Hf4NiRh (I422)
functional: r²SCAN
Fermi-level density of states g(EF) in the presence of SOC: 1.31 per eV per atom
E_coh with spin-orbit coupling: 6.11 eV/atom

Pd2Au13 (P-1, No. 2)
functional: r²SCAN
Fermi-level density of states g(EF) in the presence of SOC: 0.30 per eV per atom

Nb3W2Mo3 (Immm, No. 71)
functional: r²SCAN
Fermi-level density of states g(EF) in the presence of SOC: 0.48 per eV per atom

La2RhPtIn4 (Amm2)
functional: r²SCAN
Fermi-level density of states g(EF) in the presence of SOC: 0.55 per eV per atom

Mg3Pt4Si2 (C2/m)
functional: r²SCAN
Fermi-level density of states g(EF) in the presence of SOC: 0.27 per eV per atom
E_coh with spin-orbit coupling: 4.64 eV/atom

La3Sb2Te (P-3m1, No. 164)
functional: r2SCAN+rVV10
Fermi-level density of states g(EF) in the presence of SOC: 0.34 per eV per atom

K3NpSn2S6 (C2/m, No. 12)
functional: r2SCAN+rVV10
Fermi-level density of states g(EF) in the presence of SOC: 0.28 per eV per atom

IrGa2Al (Cmcm, No. 63)
functional: r²SCAN
Fermi-level density of states g(EF) in the presence of SOC: 0.33 per eV per atom